Crystal  System  Functional  Remark  ⁶⁷Zn quadrupolar coupling constant C_Q [MHz]  Quadrupole asymmetry parameter η
amorphous InGaZnO4 (cooled at 270 K/ps)  Zn atom (with a share of the trapped electrons; neighbours O at 1.92, 2.10 and 2.19 Å; nearest metal In at 2.68 Å; 1.73 Å from the defect) at an O vacancy (charge 0; the missing O was bonded to 1 In and 3 Zn; nearest metals In at 1.4 Å, Zn at 1.7 Å, Zn at 2.1 Å, Zn at 2.4 Å and Ga at 3.7 Å)  r2SCAN  such values missed their lab check; a learned potential made the glass  -27.8  0.60